First-principles data

Calculations on a Ta substitutional on Zr in ZrCs2O3 (Cmcm) (1 out of 6) with HSE06 yield a calculated largest spacing between adjacent energy levels near the Fermi level of 5.210 eV and a calculated gap between the highest occupied and lowest unoccupied levels of 0.000 eV.